First-principles data

Sc on Si's site next to interstitial H in 4H-SiC (space group P63mc) (4H polytype, charge 0, Cs symmetry) was studied in HSE06 at r²SCAN's lattice, where its H-C bond distance at the defect site equals 1.085 Å.